First-principles data

Q: What does r²SCAN+rVV10 give for Nb₅Se₈ [No. 12]?
A: The heat of formation is -1.02 eV/atom.

Task: estimate the r²SCAN result for ScZrTa3Os5 [R3m].
Answer: heat of formation -0.47 eV/atom

Task: estimate the r²SCAN+rVV10 result for Ru2O3(SO3) [P-1].
Answer: heat of formation -1.12 eV/atom

Task: estimate the r²SCAN result for MoCoSrN₃ [No. 14].
Answer: heat of formation -0.61 eV/atom

Task: estimate the r²SCAN+rVV10 result for α-NaFeO2-type HfSrN₂.
Answer: heat of formation -1.68 eV/atom

Task: estimate the r²SCAN+U+rVV10 result for TiCoYI₇ [No. 5].
Answer: heat of formation -0.88 eV/atom

Q: What does r²SCAN give for Ga6Se [Cmcm]?
A: The heat of formation is -0.14 eV/atom.

Task: estimate the r²SCAN result for Co₂Fe₂B [No. 59].
Answer: heat of formation -0.21 eV/atom

Task: estimate the r²SCAN result for AuCa₄Sb₃ [No. 11].
Answer: heat of formation -1.06 eV/atom

Q: What does r²SCAN give for Sr2Ta4H13 [F-43m]?
A: The heat of formation is -0.36 eV/atom.

Q: What does r²SCAN+rVV10 give for Nb₂Ag₂S₅ [No. 62]?
A: The heat of formation is -0.84 eV/atom.

Q: What does r²SCAN give for AgPtC [No. 2]?
A: The heat of formation is 0.04 eV/atom.

Q: What does r²SCAN give for Sc₅C₂ [No. 164]?
A: The heat of formation is -0.49 eV/atom.

Q: What does r²SCAN+U+rVV10 give for Cr2SnO5 [Cc]?
A: The heat of formation is -2.15 eV/atom.

Q: What does r²SCANh give for Cu₁₁O₁₆As₂ [No. 2]?
A: The heat of formation is -0.92 eV/atom.

Task: estimate the r²SCAN+U+rVV10 result for CoZn₂F₆ [No. 136].
Answer: heat of formation -2.51 eV/atom

Task: estimate the r²SCAN result for Pt₃Ge₅ [No. 4].
Answer: heat of formation -0.37 eV/atom

Task: estimate the r²SCAN+rVV10 result for Pb₂F₃ [No. 123].
Answer: heat of formation -2.30 eV/atom

Task: estimate the r²SCAN+rVV10 result for SbBr₂Cl₉ [No. 2].
Answer: heat of formation -0.51 eV/atom

Task: estimate the r²SCAN+rVV10 result for IrPtBr₇ [No. 2].
Answer: heat of formation -0.35 eV/atom

Q: What does r²SCAN give for Sn₅Si [No. 2]?
A: The heat of formation is 0.06 eV/atom.

Q: What does r²SCAN give for Ca₃Sr₂O₅ [No. 164]?
A: The heat of formation is -3.10 eV/atom.

Task: estimate the r²SCAN result for BaSbTe₃ [No. 14].
Answer: heat of formation -0.91 eV/atom

Q: What does r²SCAN give for WV₆Y [No. 11]?
A: The heat of formation is 0.02 eV/atom.

Task: estimate the r²SCAN+rVV10 result for Cr₃LaAs₃ [No. 62].
Answer: heat of formation -0.60 eV/atom

Q: What does r²SCAN+U+rVV10 give for Fe₃Sb₇O₁₄Br₂ [No. 146]?
A: The heat of formation is -1.30 eV/atom.

Q: What does r²SCAN give for ZrSr₃O₅ [No. 5]?
A: The heat of formation is -3.27 eV/atom.

Task: estimate the r²SCAN result for HfAl₂N₃ [No. 156].
Answer: heat of formation -1.67 eV/atom

Q: What does r²SCAN+rVV10 give for YbYI5 [C2/m]?
A: The heat of formation is -1.63 eV/atom.

Q: What does r²SCAN+U give for NiTl₂GeO₅ [No. 2]?
A: The heat of formation is -1.28 eV/atom.

Task: estimate the r²SCAN+rVV10 result for LiGeTe₂ [No. 10].
Answer: heat of formation -0.46 eV/atom

Task: estimate the r²SCAN+rVV10 result for Ti2SnO6 [P2/c].
Answer: heat of formation -2.88 eV/atom